HSE06 hybrid DFT gives In on Ga's site next to a vacancy of Ga in wurtzite GaN (P63mc) (charge -2, spin 1/2, about Cs symmetry, nucleus: Ga with 4 N at 1.93 to 1.96 Å, 3.02 Å from the atom with the most spin) (remark: the isotropic part lacks core polarization) a principal ⁶⁹Ga hyperfine value (smallest in size) of -7.65 MHz, a principal ⁶⁹Ga hyperfine value (middle in size) of -8.29 MHz and a principal ⁶⁹Ga hyperfine value (largest in size) of -8.59 MHz.

HSE06 hybrid DFT predicts that the Cl_{O}-Li_{Ga} complex in monoclinic gallium(III) oxide (charge +1, spin 1, on the Ga site with 4 O at a mean 1.84 Å and the O site with 3 Ga at a mean 1.91 Å, about Cs symmetry, nucleus: Ga with 6 O at 1.93 to 2.07 Å, 1.99 Å from the atom with the most spin, mean of 2 alike) (remark: the isotropic part lacks core polarization) has a principal ⁶⁹Ga hyperfine value (smallest in size) of -28.7 MHz, a principal ⁶⁹Ga hyperfine value (middle in size) of -28.8 MHz and a principal ⁶⁹Ga hyperfine value (largest in size) of -29.5 MHz.